Calculated properties

LiPdH [I41md] was studied in GGA-PBEsol, where its ΔH_f equals -0.40 eV per atom.
K4CdP2 [R-3m] was studied in r2SCAN+rVV10, where its ΔH_f equals -0.46 eV per atom.
Within r2SCAN+rVV10, beta-CdIn2Se4 [I-4] is found to have a ΔH_f of -0.71 eV per atom.
Within r²SCAN, Ba5Ga5Pb [P-6m2] is found to have a ΔH_f of -0.60 eV per atom.
Within r2SCAN+D4, BiPSe2S2 [P-1] is found to have a ΔH_f of -0.32 eV per atom.
Within r2SCAN+rVV10, KMn2SbSe [C2/m] is found to have a ΔH_f of -0.75 eV per atom.
Cd3ZnTe4 [C2] was studied in r2SCAN+rVV10, where its ΔH_f equals -0.52 eV per atom.
Within r²SCAN, ScAl3B8 [P6/mmm] is found to have a ΔH_f of -0.27 eV per atom.
LiBiS2 [P-3m1] was studied in r2SCAN+D4, where its ΔH_f equals -0.85 eV per atom.
Ru2CdTe [Fm-3m] was studied in r²SCAN, where its ΔH_f equals 0.30 eV per atom.
LaCd [Pmma] was studied in GGA-PBEsol, where its ΔH_f equals -0.32 eV per atom.
Within r²SCAN, MgZnSi2O6 [Pbcn] is found to have a ΔH_f of -2.77 eV per atom.
Within r²SCAN, Zr6ZnN [R-3] is found to have a ΔH_f of -0.49 eV per atom.
Within r²SCAN, Na3Y2SbO4 [P-3m1] is found to have a ΔH_f of -2.48 eV per atom.
Within r²SCAN, CdIn2S4 [I-4] is found to have a ΔH_f of -0.78 eV per atom.
CaCuO2 [Cmcm] was studied in rev-vdW-DF2, where its ΔH_f equals -1.93 eV per atom.
Within r2SCAN+rVV10, Hg4TaCl6 [Pm] is found to have a ΔH_f of -1.05 eV per atom.
Ba2Ca2Hg [I4/mmm] was studied in r²SCAN, where its ΔH_f equals -0.24 eV per atom.
Within r²SCAN, AgHf4N3 [R-3m] is found to have a ΔH_f of -1.42 eV per atom.
Within r²SCAN, HfB12 [Fm-3m] is found to have a ΔH_f of -0.20 eV per atom.
Ge2(OH)Br·H2O [Cm] was studied in r2SCAN+rVV10, where its ΔH_f equals -0.80 eV per atom.
BaPtHI [R3m] was studied in HSE, where its ΔH_f equals -0.98 eV per atom.
Mg2AgGe [Fm-3m] was studied in r²SCAN, where its ΔH_f equals -0.12 eV per atom.
YMgNiAl3 [Cmcm] was studied in r²SCAN, where its ΔH_f equals -0.53 eV per atom.
Within r²SCAN, Ca2MgP2 [Cmc21] is found to have a ΔH_f of -1.25 eV per atom.
Within r²SCAN, Li2FeNiH6 [Fm-3m] (non-spin-polarized) is found to have a ΔH_f of -0.11 eV per atom.
CsNaPO3F [P21/m] was studied in r²SCAN, where its ΔH_f equals -2.57 eV per atom.
Within r²SCAN, K4Ba2Sb2O [I4/mmm] is found to have a ΔH_f of -1.20 eV per atom.
Ra2RhH4 [I4/mmm] was studied in GGA-PBEsol, where its ΔH_f equals -0.49 eV per atom.
Within r²SCAN, LiY2Ga3 [P3m1] is found to have a ΔH_f of -0.60 eV per atom.
Within r²SCAN, KAlSn [P63/mmc] is found to have a ΔH_f of -0.20 eV per atom.
Within r²SCAN, Sr5Hg7Ti12O36 [Immm] is found to have a ΔH_f of -2.66 eV per atom.